Calculated properties

Task: estimate the MACE-MPA-0 (machine-learned potential) result for PdAu2Cu9 (P-3m1).
Answer: softest optical mode frequency at q = 0 (negative if unstable) 64.65 cm⁻¹